crystal & case & method & on-site force constant of Ca (softest direction) [eV/Å²] & on-site force constant of Ca (intermediate direction) [eV/Å²] & on-site force constant of Ca (stiffest direction) [eV/Å²] \\
\hline
bixbyite indium oxide & In-site Ca, C2 site of the In sublattice, net charge +1 & HSE06 & 10.4 & 14.5 & 16.8 \\